Computed values

Calculations on aluminum-site magnesium (Mg_{Al}) in theta-Al2O3 (charge +1, spin 1, on the Al site with 6 O at a mean 1.93 Å, about Cs symmetry, nucleus: Al with 6 O at 1.87 to 1.97 Å, 1.97 Å from the atom with the most spin, mean of 2 alike) with HSE yield a quadrupole coupling constant C_Q(²⁷Al) of 4.65 MHz, an EFG asymmetry (V_xx − V_yy)/V_zz of 0.21, a spin-up minus spin-down electron count in the atom's Voronoi cell of -0.007 electrons, a s-orbital spin population in the atom's PAW sphere of -0.002 electrons, an integrated p spin density inside the atomic PAW sphere of -0.004 electrons and a N_d↑ − N_d↓ in the atom's PAW sphere of -0.002 electrons.